DFT results

* bcc Mo Σ5 (310)[001] symmetrical tilt grain boundary with Mg impurity, most stable site, one solute atom per 0.78 nm²: DFT-r2SCAN shortest Mg–Mo interatomic distance involving the solute 2.69 Å, Bader charge of the magnesium solute 1.55 e, Voronoi volume of the Mg solute 18.2 Å3